First-principles data

hydrogen interstitial defect in a-In-Zn-O, In/Zn = 1/3, 153-atom model no. 7 | HSE06 (relaxed in HSE06) (remark: a learned potential made the glass; not checked against measurements; the RPA puts such levels lower in energy) | E<sub>CBM</sub> − ε(+1/-1) for the lowest-energy site at each q (hydride only at q = -1) -1.17 eV | depth of the thermodynamic transition level ε(+1/-1) below the CBM, using the most stable site for each charge -0.94 eV